Computed values

r²SCAN gives Ni₅CoPtFe (P4/mmm) (remark: without LO-TO splitting) a highest optical phonon frequency at Γ of 279 cm^-1. r2SCAN+rVV10 predicts that wurtzite magnesium selenide (biaxial ε∥ = -0.75%, (112̄0) plane) has a cell volume per atom of 25.9 Å³/atom. r²SCAN gives ordered Ti₀.₇₅Hf₀.₂₅Al₂ (P3m1) a cell volume per atom of 16.1 Å³/atom. LDA predicts that Ga₂PdY₃ (P4/mmm) has an average DOS within approximately ±0.2 eV of the Fermi level of 0.497 states/eV per atom. vdW-DF-cx predicts that ScAuO2 (R-3m) has a calculated band gap of 1.81 eV. WC predicts that AlFe₂Zr₂ (C2/m) has a calculated band gap of 0.00 eV. GGA-PBEsol predicts that LaGaSe2 (P21) (+3% biaxial strain in the (001) plane, other dimensions held) has a lowest zone-centre optic mode frequency (negative when imaginary) of 41.81 cm^-1. r²SCAN predicts that CoMnSrP₂ (I4̄m2) (at the lattice parameters of SrMnIrP₂) has an average DOS within approximately ±0.2 eV of the Fermi level of 0.481 states/eV per atom. r²SCAN gives FeSrN (P4/nmm) an average DOS within approximately ±0.2 eV of the Fermi level of 0.252 states/eV per atom, a spin polarization near the Fermi level of -17.06 % and a largest atomic spin magnetic moment of 2.726 Bohr magnetons. GGA-PBEsol predicts that Pd₃AgCa₈ (P422) has a bulk modulus B0 of 38 GPa. r²SCAN predicts that PbSn₅SiO₈ (Imm2) has a highest zone-center phonon frequency of the computed cell of 841.7 cm^-1. HSE predicts that Ba2ZrHfO6 (Fm-3m) has a calculated band gap of 4.92 eV. PET-OMat-S (machine-learned potential) predicts that Co₂TaTiSi₂ (Amm2) has a lowest zone-centre optic mode frequency (negative when imaginary) of 104.7 cm^-1. GGA-PBEsol predicts that ordered Zr₀.₅Ti₀.₅VN₂ (Pmmm) has a θD from the mean sound velocity of 803.0 K. GGA-PBEsol predicts that gallium(III) oxide (Ga₂O₃) (R3̄) (at p = 3 GPa) has a lowest zone-centre optic mode frequency (negative when imaginary) of 135.6 cm^-1, an average ε∞ of 4.211, a directionally averaged long-wavelength refractive index of 2.052 and an optical birefringence (extraordinary minus ordinary) of -0.097. When Ga2O3 (C2/m) at ambient pressure is measured, the electronic permittivity is 3.72 (square of refractive index) and the refractive index is 1.92 (at 589 nm). LDA predicts that TiPdGe (P-62m) has an average DOS within approximately ±0.2 eV of the Fermi level of 0.551 states/eV per atom.